Calculated properties

vdW-DF-cx run on In₅P₄Sb in R3m, (11-20)-oriented surface, t_film = 8.5 Å finished: EA = 3.81 eV
GGA-PBE run on monoclinic HfO₂, (010)-oriented surface, t_film = 5.2 Å finished: EA = 2.06 eV; vs experiment: HfO2 (phase not stated): electron affinity = 2.5 eV
revPBE run on SiO₂, (10-10)-oriented film, approximately 7 Å thick, with Se on the outermost O sites finished: EA = 4.56 eV
GGA-PBE run on rocksalt BaO, (001)-oriented surface, t_film = 11.2 Å finished: EA = 1.03 eV; vs experiment: BaO (Fm-3m): electron affinity = 1 eV
GGA-PBE run on Ga₃PAsSb in P3m1, (11-20)-oriented surface, t_film = 6.1 Å finished: EA = 4.66 eV
DFT-LDA run on MgSiO3 in R3c, (11-20) surface, 4.9 Å film finished: EA = 3.52 eV
WC run on InGaS2 in Pmn21, (100) surface, 5.7 Å film finished: EA = 4.71 eV
HSE06@PBE run on GaAlAsSb in Cm, (010)-oriented surface, t_film = 6.3 Å finished: EA = 4.28 eV